Computed values

We ran LDA on a 2D form of In2TlI3 and found that its electron affinity is 2.83 eV.
When the (010) Ge2BiSbTe5 surface in No. 8 (12.3 Å thick film) is calculated with PBE, the electron affinity is 4.01 eV.
When a sheet of BiSbTe3 is calculated with HSE06 (remark: doubtful), the electron affinity is 4.26 eV.
When a 2D form of TlLuPI is calculated with HSE06 (remark: doubtful), the electron affinity is 3.10 eV.
We ran PBE on the (11-20) Bi2Li3Na3 surface in No. 187 (5.2 Å thick film) and found that its electron affinity is 2.65 eV.
When the (100) La4N2Se3 surface in No. 58 (14.4 Å thick film) is calculated with PBEsol, the electron affinity is 2.70 eV.
When the (110) surface of zinc-blende AlAs in F-43m (4.1 Å film) is calculated with PBE, the electron affinity is 3.70 eV. In experiments on AlAs (F-43m), the electron affinity is 3.5 eV (300 K).
When the (110) surface of AlSb in F-43m (13.1 Å film) is calculated with PBE, the electron affinity is 4.20 eV. When it is measured, the electron affinity is 3.65 eV (single crystal, (110) face, photoelectric threshold minus gap).